Calculated properties

compound  space group  theory  magnetic moment per atom [Bohr magnetons per atom]
AgCl₂  C2/m  r2SCAN+rVV10  0.0
MgAl₃O  P4/mmm  r2SCAN  0.0
Y₂Ni₂Te₃O₁₂  C2/m  r2SCAN+U  0.0
Sr₄S₃  R3̄m  r2SCAN  0.0
Ni5GeO4(BO3)2  P21/c  r2SCAN+U  0.0
LaFe4Si2  Cmmm  r2SCAN  1.4
Ni₂S₃  Pmn2₁  r2SCAN+rVV10  0.0
TaVMn  Imma  r2SCAN+rVV10  0.0
Ti2GeO5  Pbca  r2SCAN+U  0.0
MnTe₆O₁₃  R3̄  r2SCAN+U  0.0
Ba₃Zn₂O₅  P2₁/m  r2SCAN+rVV10  0.0
LiBa₃RuO₆  R3̄c  r2SCAN  0.0
CuTiTeO5  C2/m  r2SCAN+rVV10  0.0
ZnGaSnSb₃  C222₁  r2SCAN+rVV10  0.0
Mg₂ZrO₄  P4₁22  r2SCAN+U  0.0
orthorhombic Sb₂Se₃  Pnma  r2SCAN+rVV10  0.0